GaGeSb (P-3m1) by r²SCAN+rVV10 -> formation energy from the elements -0.05 eV/atom
luzonite-type In0.25Ga0.75As by HSE06+D3 -> formation energy from the elements -0.37 eV/atom